polar orthorhombic (Pca21) HfO2 with Ta on 3.12% of the cation sites and N on 1.56% of the anion sites (zero stress, one Hf31TaO63N SQS supercell, best unconstrained minimum-energy path found for switching 32 f.u.) was studied in HSE06 on r2SCAN+rVV10 geometries, where its calculated bandgap energy (at the transition state) equals 5.2 eV.
Ca-doped wurtzite ZnO with Ca on 4.17% of cation sites (no applied stress, one SQS realization with cell contents Zn46Ca2O48) was studied in r2SCAN+rVV10 (remark: the same calculation in HSE06 missed its lab check), where its calculated bandgap energy (counting any defect levels) equals 1.3 eV.
wurtzite AlN with 25% Mg and 25% Si on the cation sublattice (no applied stress, one SQS realization with cell contents Al24Mg12Si12N48) was studied in HSE06 on r2SCAN+rVV10 geometries (remark: this method missed its lab check), where its calculated bandgap energy (counting any defect levels) equals 4.2 eV.
Within DFT-PBEsol, antipolar orthorhombic Pbca ZrO2 with cation fractions of 3.12% calcium and 3.12% molybdenum (no applied stress, one SQS realization with cell contents Zr30CaMoO64) (remark: not checked against measurements) is found to have a calculated bandgap energy (counting any defect levels) of 1.9 eV.
In-doped wurtzite AlN with In on 50% of cation sites (no applied stress, one SQS realization with cell contents Al24In24N48) was studied in r2SCAN+rVV10 (remark: the same calculation in HSE06 missed its lab check), where its calculated bandgap energy (counting any defect levels) equals 1.7 eV.
Within HSE06 on r2SCAN+rVV10 geometries, wurtzite GaN with Zn on 25% of the cation sites and Zr on 25% of the cation sites (stress-free, one quasi-random Ga24Zn12Zr12N48 cell, lowest unconstrained path found for polarization reversal in 48 formula units) is found to have a calculated bandgap energy (at the transition state) of 2.5 eV.
bulk polar (Pca21) Hf0.5Zr0.5O2 (ordered alloy, at +2% biaxial strain in its (001) plane) was studied in LDA on r2SCAN+rVV10 geometries (remark: not checked against measurements), where its calculated bandgap energy equals 4.0 eV.
orthorhombic antipolar ZrO2 (space group No. 61, Pbca) containing yttrium on 6.25% of its cation sites and charge-balancing oxygen vacancies on 1.56% of its O sites (on a (111) polar-phase template at -1% epitaxial strain, in its own energetically favored orientation, one Zr30Y2O63 quasirandom configuration) was studied in DFT-PBEsol (remark: not checked against measurements), where its calculated bandgap energy (counting any defect levels) equals 3.4 eV.
P21/c ZrO2 co-doped with 6.25% La on the cation sublattice and 3.12% F on the anion sublattice (no applied stress, one SQS realization with cell contents Zr30La2O62F2) was studied in DFT (r2SCAN) (remark: not checked against measurements), where its calculated bandgap energy (counting any defect levels) equals 4.2 eV.
Within DFT (LDA), zb-Al0.75Sc0.25N:Hf with Hf on 6.25% of cation sites and compensating cation vacancies on 2.08% (no applied stress, one SQS realization with cell contents Al32Sc12Hf3N48) (remark: the same calculation in HSE06 missed its lab check) is found to have a calculated bandgap energy (counting any defect levels) of 1.6 eV.
Within hybrid DFT (HSE06), monoclinic (P21/c) ZrO2 with Gd on 12.5% and Ce on 6.25% of cation sites and compensating vacancies on 3.12% of O sites (no applied stress, one SQS realization with cell contents Zr26Gd4Ce2O62) (remark: not checked against measurements; 4f levels left out) is found to have a calculated bandgap energy (counting any defect levels) of 4.0 eV.
Within HSE06 on r2SCAN+rVV10 geometries, wurtzite AlN with Mg on 12.5% of the cation sites and Ti on 12.5% of the cation sites (stress-free, one quasi-random Al36Mg6Ti6N48 cell, lowest unconstrained path found for polarization reversal in 48 formula units) is found to have a calculated bandgap energy (at the transition state) of 2.8 eV.
Within DFT (LDA), vacancy-compensated Yb-doped Hf0.5Zr0.5O2 (monoclinic, P21/c) with 12.5% Yb on cation sites and 3.12% vacancies on O sites (no applied stress, one SQS realization with cell contents Hf14Zr14Yb4O62) (remark: not checked against measurements; 4f levels left out) is found to have a calculated bandgap energy (counting any defect levels) of 3.5 eV.
Within DFT-PBEsol, layered hexagonal (held flat) GaN with Be on 4.17% of the cation sites and O on 4.17% of the anion sites (stress-free, one quasi-random Ga46Be2N46O2 cell) (remark: the same calculation in HSE06 missed its lab check) is found to have a calculated bandgap energy (counting any defect levels) of 1.4 eV.
Within DFT-PBEsol, perovskite SrTiO3 with 1 Sc and 1 Ta both substituting for Ti per 8 formula units (most stable of the configurations tested, unstressed, P1 space group) (remark: not checked against measurements; functionals give different space groups) is found to have a calculated bandgap energy of 2.0 eV.
Within HSE06 on r2SCAN+rVV10 geometries, the polar Pca2₁ phase of Hf0.5Zr0.5O2 with 6.25 cat.% Gd and compensating vacancies on 1.56% of O sites (Hf15Zr15Gd2O63 SQS (one configuration), (111) film strained biaxially by +2%, collective polarization reversal, o-t-o path) (remark: the tetragonal structure is distorted; 4f levels left out) is found to have a calculated bandgap energy (at the transition state) of 5.2 eV.
Within DD-PBE0 on r2SCAN+rVV10 geometries, perovskite (SrTiO3)_4 containing 1 substitutional Zr at Ti positions ((001) layer lattice-matched to SrVO3 by in-plane strain, P4 symmetry) (remark: not checked against measurements; for one orientation of the dopants) is found to have a calculated bandgap energy of 3.9 eV.
Within r2SCAN+rVV10, boron-doped AlN, hexagonal BN-like polymorph with planarity enforced, 25% cation-site doping (no applied stress, one SQS realization with cell contents Al36B12N48) (remark: the same calculation in HSE06 missed its lab check) is found to have a calculated bandgap energy (counting any defect levels) of 3.7 eV.
Within DFT-PBEsol, antipolar orthorhombic Pbca HfO2 with cation fractions of 12.5% aluminum and 12.5% niobium (no applied stress, one SQS realization with cell contents Hf24Al4Nb4O64) (remark: not checked against measurements) is found to have a calculated bandgap energy (counting any defect levels) of 2.9 eV.
Within HSE06 on r2SCAN+rVV10 geometries, wurtzite AlN with 16.7% Zn and 16.7% Zr on the cation sublattice (zero stress, one Al32Zn8Zr8N48 SQS supercell, best unconstrained minimum-energy path found for switching 48 f.u.) is found to have a calculated bandgap energy (at the transition state) of 2.8 eV.
Within DFT (r2SCAN), tetragonal (P42/nmc) HfO2 with N on 6.25% of the anion sites and compensating vacancies on 3.12% of the O sites (stress-free, Hf32O58N4 cell) (remark: not checked against measurements; the tetragonal cell is distorted, and is tetragonal only on average) is found to have a calculated bandgap energy (counting any defect levels) of 4.3 eV.
Within DFT-PBEsol, Pbca Hf0.5Zr0.5O2 doped with V on 12.5% of cation sites, charge-compensated by vacancies on 3.12% of cation sites (no applied stress, one SQS realization with cell contents Zr14Hf13V4O64) (remark: not checked against measurements) is found to have a calculated bandgap energy (counting any defect levels) of 1.8 eV.
Within hybrid DFT (HSE06), wurtzite Al0.83Sc0.17N with Y on 4.17% of the cation sites (stress-free, one quasi-random Al38Sc8Y2N48 cell) (remark: this method missed its lab check) is found to have a calculated bandgap energy (counting any defect levels) of 5.0 eV.
Within r2SCAN+rVV10, polar orthorhombic HfO2 containing Sn on 6.25% of cation sites and uncompensated V_O on 3.12% of O sites (no applied stress, one SQS realization with cell contents Hf30Sn2O62) (remark: not checked against measurements) is found to have a calculated bandgap energy (counting any defect levels) of 3.0 eV.
the polar Pca2₁ phase of Hf0.5Zr0.5O2 with 12.5 cat.% Te (zero stress, one Hf14Zr14Te4O64 SQS supercell, best unconstrained minimum-energy path found for switching 32 f.u.) was studied in HSE06 on r2SCAN+rVV10 geometries, where its calculated bandgap energy (at the transition state) equals 4.2 eV.
the polar Pca2₁ phase of ZrO2 with 18.8 cat.% Sn (σ = 0, one Zr26Sn6O64 SQS supercell, coherent polarization reversal with polar/spacer layer exchange) was studied in HSE06 on r2SCAN+rVV10 geometries, where its calculated bandgap energy (at the transition state) equals 5.6 eV.
Within HSE06 on r2SCAN+rVV10 geometries, polar orthorhombic (Pca21) Hf0.5Zr0.5O2 with Y on 6.25% of the cation sites and compensating vacancies on 1.56% of the O sites ((001) film at -3% biaxial strain, one quasi-random Hf15Zr15Y2O63 cell, uniform polarization reversal with oxygen crossing the cation planes, through Pbcm) is found to have a calculated bandgap energy (at the transition state) of 4.8 eV.
Within HSE06 on r2SCAN+rVV10 geometries, a 0°-aligned PtS2-on-GaS heterobilayer with AbbA-BcA stacking order (stacking written from the bottom layer up, anion sites capitalized, lattice mismatch fully accommodated by strain) (remark: not checked against measurements) is found to have a calculated bandgap energy of 2.2 eV.
Within HSE06 on r2SCAN+rVV10 geometries, layered hexagonal (held flat) AlN with Be on 12.5% of the cation sites and compensating vacancies on 4.17% of the N sites (stress-free, one quasi-random Al42Be6N46 cell) (remark: this method missed its lab check) is found to have a calculated bandgap energy (counting any defect levels) of 2.3 eV.
aluminum- and tantalum-codoped HfO2, space group Pbcn (No. 60), cation-site fractions 3.12% Al and 3.12% Ta (no applied stress, one SQS realization with cell contents Hf30AlTaO64) was studied in DFT (LDA) (remark: not checked against measurements), where its calculated bandgap energy (counting any defect levels) equals 4.2 eV.
perovskite SrTiO3 with 1 Mg and 2 Ta both substituting for Ti per 4 formula units (lowest-energy arrangement identified, zero stress, space group P-1) was studied in DD-PBE0 on r2SCAN+rVV10 geometries (remark: not checked against measurements; its symmetry isn't settled), where its calculated bandgap energy equals 3.5 eV.
polar orthorhombic (Pca21) ZrO2 with Gd on 6.25% of the cation sites and F on 3.12% of the anion sites (no applied stress, one SQS realization with cell contents Zr30Gd2O62F2) was studied in HSE06 on r2SCAN+rVV10 geometries (remark: not checked against measurements; 4f levels left out), where its calculated bandgap energy (counting any defect levels) equals 5.5 eV.